pristine Co(0001), surface Co atom (bonded to 9 Co, and to 2 F of the adsorbate; 0.1 Å above the adsorbate-free surface's top heavy atom) beside reacted ClF3 (split into Cl (on Co) and 3 × F (on Co)), coverage 1.19 per nm² by r2SCAN ΔSCF on r2SCAN+rVV10 geometries (remark: its lab check passed, but had no case like this; its calibration, in a metal, may not carry over; other products may be lower; about the mean of a spin-split line) -> binding energy Eb of the cobalt 2p3/2 level with respect to the Fermi energy after calibration to one experimental line 778.40 eV
clean CoSi2(111) with the surface stacking sequence Si/Co/Si, surface Co atom (bonded to 7 Si, and to Mo of the adsorbate; 0.2 Å below the adsorbate-free surface's top heavy atom) beside reacted MoF6 (split into F4Mo (on Co and Si) and 2 × F (on Si)), coverage 0.91 per nm² by PBEsol ΔSCF on r2SCAN+rVV10 geometries (remark: its lab check passed, but had no case like this; its calibration, in a metal, may not carry over; other products may be lower) -> binding energy Eb of the cobalt 2p3/2 level with respect to the Fermi energy after calibration to one experimental line 779.11 eV